Simulation summary

cubic lanthanum aluminate [Pm-3m], under biaxial strain of +1% in the (001) plane by PET-MAD-S 1.6 (machine-learned potential) → lowest optical phonon at the zone centre (negative if imaginary) 141.2 cm⁻¹
SnSi4Ge5 [I-4m2] by PBE → lowest optical phonon at the zone centre (negative if imaginary) 46.33 cm⁻¹
intermetallic LuYOsMg [F-43m] by PBE → lowest optical phonon at the zone centre (negative if imaginary) 98.26 cm⁻¹
SnWO5 (tin tungsten oxide) [Pmc2_1], -2% strain applied along the [001] axis by PBEsol → lowest optical phonon at the zone centre (negative if imaginary) 36.98 cm⁻¹, mean electronic relative permittivity 3.937, long-wavelength refractive index (mean over directions) 1.984